Q: What does r²SCAN+rVV10 give for Hf2Se3S [P-3m1] (at 600 K)?
A: The lattice contribution to the thermal conductivity along a within one grain of size 100 nm is 3.2 W/(m K), the intragranular κ_lat along the b axis (grain size 100 nm) is 3.2 W/(m K) and the lattice contribution to the thermal conductivity along c within one grain of size 100 nm is 0.65 W/(m K).